At the r2SCAN+U+rVV10 level, Ba2Cl6Mn (P21/c) shows a mean atoms-in-molecules (AIM) basin volume for Ba of 25.8 Å3, a mean atoms-in-molecules (AIM) basin volume for Mn of 11.1 Å3 and a mean atoms-in-molecules (AIM) basin volume for Cl of 30.9 Å3.